DFT results

With r2SCAN, we obtain for intermetallic Li$_2$RhGa (#216) a bulk modulus B of 90 GPa.